* CuScSeTe in R3m, #160: PET-OMat-S (machine-learned potential) mean atomic volume 27.4 Å³/atom
* SiO₂ in I4₁/amd, #141, -1% [100] uniaxial strain: MACE-MPA-0 (machine-learned potential) energy difference ΔE with respect to the unstrained lattice 0.723 meV/atom, uniaxial stress (tension positive) -1.122 GPa
* NaSbV₄O₁₂ in P1̄, #2, under biaxial strain of +2% in the (001) plane: GGA-PBEsol energy difference ΔE with respect to the unstrained lattice 1.633 meV/atom, direction-averaged in-plane stress σip (positive for tension) 1.067 GPa
* wurtzite GaP in P6₃mc, #186, +4.5% shear, axes [11̄00] and [0001]: EV93 harmonic average of the effective mass of holes over crystal directions 0.317 m_e; vs expt.: unstrained GaP (F-43m): hole mass = 0.5 m_e (298 K)